- gas-phase reaction Rh(C2H4)2Cp + HBr = Rh(C₂H₄)₂Br + CpH: ωB97X-D3(BJ) Rh-Br distance (new bond in the first product) 2.40 Å, Rh-Br Mayer bond order (new bond in the first product) 0.84, Hirshfeld charge on the Rh in the first product 0.36 e, H-C distance (new bond in the second product) 1.11 Å, H-C Mayer bond order (new bond in the second product) 0.92